Simulation summary

Task: estimate the r2SCAN ΔSCF on HSE06 geometries result for a Si atom (bonded to 1 O at 1.67 Å and 2 Si at 2.38 Å; 2.1 Å from the defect's centre; 1.9 Å into the Si from the interface) at a Si vacancy (charge 0; 0.4 Å into the Si from the interface) in a stack of HfO<sub>2</sub>/Si(001) stack (remark: atoms' shifts narrowly missed their lab check; one small model of the interface; the frozen core made Si's shifts 12% too large in test molecules).
Answer: core-level Si 2p binding-energy shift (relative to the same atom without the defect) 1.23 eV